1. Ba2CaMoO6 in I4/m, no. 87, F on the O site (F_O) (6-fold site), 16.7% F-doped: PW91 total spin moment ms of the cell 1 μ_B, maximum site-projected spin moment 0.703 μ_B
2. polar orthorhombic zirconia, N on the O site (N_O) (3-fold site), 1 in every 16 substituted: HSE06@PBE (remark: doubtful) calculated maximum gap around the Fermi energy 2.618 eV; vs experiment: undoped ZrO2 (phase not stated): band gap = 5.6 eV (nominal reported gap)
3. ScNbS2Se2 in P3m1, no. 156: DFT (LDA) density of states within about 0.4 eV of the Fermi energy 0.704 states/eV per atom
4. La5Sb3 in P63/mcm, Ge substituting for Sb, 1 in 12: DFT-PBE density of states within about 0.4 eV of the Fermi energy 1.051 states/eV per atom
5. L12 ScIn3, neutral interstitial O atom (O_i), supercell size: 32 atoms: DFT-PBEsol largest displacement of a host atom 0.206 Å
6. PbZnO2 in P4mm, no. 99: rVV10 (remark: doubtful) electron band mass 0.38 mₑ
7. ZnPTe3 in C2/m, sheet, 1 layer: PET-OMat-S+D3(BJ) (machine-learned potential) E_f 0.06 eV/atom
8. rhombohedral yttrium oxyfluoride, (0001) facet, thickness t = 18.8 Å: DFT-PBE electron affinity 1.50 eV
9. B2 cesium iodide, (110) facet, thickness t = 15.9 Å: DFT-PBE ionization potential 4.92 eV; vs experiment: CsI (Pm-3m): ionisation energy = 6.4 eV (photoemission threshold)
10. BiSbSe2Te, sheet: DFT-PBE E_f -0.25 eV/atom
11. B3Al4NAs6 in Cm, no. 8, In on the B site (In_B) (site 1 of 3), 1 in every 9 substituted: DFT-r2SCAN (remark: doubtful: it includes the strain energy of another functional's geometry) substitution energy E_sub -0.90 eV
12. TaNb3O8 in C2/m: DFT-PBE density of states within about 0.4 eV of the Fermi energy 0.469 states/eV per atom
13. Y2Sc3N5 in R-3m, neutral Y vacancy, 30-atom cell: DFT-PBEsol (remark: doubtful: the moment doesn't fit the electron count, so bands are partly filled on this k-mesh) total spin moment ms of the cell 1.609 μ_B, maximum site-projected spin moment 0.190 μ_B
14. LaPtNiSi2 in I4mm, no. 107, (100) facet, thickness t = 8.3 Å: DFT-PBEsol ⟨dNN⟩ 2.483 Å, slab thickness d between the centres of the outermost atoms 6.269 Å, closest atom–atom distance 2.256 Å
15. Pb2SeTe in Cm, no. 8: DFT-r2SCAN mean atomic volume 32.1 Å³/atom
16. HfTiS4 in Pc, no. 7: PW91 (remark: doubtful: it includes the strain energy of another functional's geometry) E_f -1.30 eV/atom